Computed values

chalcopyrite TlCuS₂ / r²SCAN / average Bader volume per Tl atom 24.4 Å3 / average Bader volume per Cu atom 14.1 Å3 / average Bader volume per S atom 25.3 Å3